First-principles data

At the DFT-LDA level, orthorhombic WTaSiN (Pmm2) shows a N(E) within ~0.2 eV of E<sub>F</sub> of 0.361 states/eV per atom and an average v<sub>F</sub> of 4.657 10⁵ m/s.
At the vdW-DF-C09 level, B20 PtAl shows a V/N of 14.7 Å³/atom.
According to DFT (PBEsol), tetragonal Sb<sub>2</sub>O<sub>3</sub> (P-42<sub>1</sub>c) has a ΔH<sub>f</sub> of -1.37 eV/atom. Measurements on Sb4O6 (solid II) find a formation enthalpy of -1440.6 kJ/mol (298 K).
According to DFT (PBE), tetragonal Ba<sub>3</sub>Zr<sub>2</sub>S<sub>4</sub>Te<sub>3</sub> (I4mm) (at p = 6 GPa) has a V/N of 28.6 Å³/atom.
According to DFT (PBE), tetragonal Ca<sub>2</sub>CrO<sub>4</sub> (calcium chromium oxide) (I4/mmm) (biaxial ε<sub>∥</sub> = +3%, (001) plane) has a theoretical bandgap of 0.00 eV.
According to RPBE, monoclinic InGaN<sub>2</sub> (indium gallium nitride) (Cm) (uniaxial strain ε = -1.5% along [100]) has a m<sub>e</sub>* of 0.06 m0.
At the rev-vdW-DF2 level, ZnCl2 (R-3m) shows a calculated density of 3.552 g cm⁻³, an average nearest-neighbor distance of 2.473 angstrom, a lattice parameter a of 3.562 angstrom, a unit cell dimension c of 17.39 angstrom and a ⟨d⟩ from the Zn site to its 4 NNs of 2.473 angstrom. Measurements on ZnCl2 (α, I-42d) find a density of 2.91 g/cm³.
At the DFT (PBEsol) level, orthorhombic WOS (Cmmm) (uniaxial strain ε = -1% along [100]) shows a V/N of 14.0 Å³/atom.